orthorhombic arsenic trisulfide (As<sub>2</sub>S<sub>3</sub>) [Pnma, orthorhombic] (on the lattice of As2Se3) was studied in r2SCAN+D3(BJ), where its mean distance to the nearest neighbour equals 2.282 Å and its mean distance from the S site to its first shell of neighbours equals 2.404 Å.
monoclinic Ti<sub>3</sub>Al<sub>7</sub> [C2/m, monoclinic] (-3.6% biaxial strain in the (001) plane, other dimensions held) was studied in r²SCAN, where its mean distance to the nearest neighbour equals 2.651 Å, its shortest distance from Ti to its first shell of neighbours equals 2.636 Å and its longest distance from Ti to its first shell of neighbours equals 2.843 Å.
tetragonal K<sub>2</sub>SF<sub>2</sub>Cl<sub>4</sub> [I4/mmm, tetragonal] (on the lattice of K2SeF2Cl4) was studied in HSE06, where its mean distance to the nearest neighbour equals 2.380 Å and its mean distance from the S site to its 2 nearest neighbours equals 1.771 Å.
orthorhombic Au<sub>2</sub>CdGeS<sub>4</sub> [Pmn2<sub>1</sub>, orthorhombic] (on the lattice of Au2ZnGeS4) was studied in r²SCAN, where its mean distance to the nearest neighbour equals 2.289 Å and its mean distance from the Cd site to its 4 nearest neighbours equals 2.593 Å.
Within HSE06, a two-dimensional (2D) nanosheet of ScGeBiTe<sub>4</sub> (+1.5% biaxial strain in its plane) is found to have a mean distance to the nearest neighbour of 2.967 Å, a height between the outermost atoms of 10.47 Å, a shortest distance from Sc to its first shell of neighbours of 2.862 Å and a longest distance from Sc to its first shell of neighbours of 3.114 Å.
Rh2O3(II)-type Fe2O3 [Pbcn] (+1% uniaxial strain along [100], other dimensions held) was studied in r²SCAN, where its mean distance to the nearest neighbour equals 1.979 Å, its shortest distance from Fe to its first shell of neighbours equals 1.978 Å and its longest distance from Fe to its first shell of neighbours equals 2.186 Å.
rhombohedral Be<sub>3</sub>Zn<sub>4</sub>S<sub>5</sub>Se<sub>2</sub> [R3m, rhombohedral] (+2.25% shear strain between [1-100] and [0001]) was studied in HSE06, where its mean distance to the nearest neighbour equals 2.229 Å, its shortest distance from Be to its first shell of neighbours equals 2.085 Å and its longest distance from Be to its first shell of neighbours equals 2.276 Å.
orthorhombic Ba<sub>2</sub>CdS<sub>3</sub> [Pnma, orthorhombic] (+1.8% shear strain between [100] and [001]) was studied in r²SCAN, where its mean distance to the nearest neighbour equals 2.757 Å, its shortest distance from Cd to its first shell of neighbours equals 2.528 Å and its longest distance from Cd to its first shell of neighbours equals 2.580 Å.